Computed values

r²SCAN gives Cs3BeF5 (I4/mcm, no. 140) an average QTAIM atomic volume of Cs of 33.5 Å^3, an average QTAIM atomic volume of Be of 1.3 Å^3 and an average QTAIM atomic volume of F of 16.5 Å^3.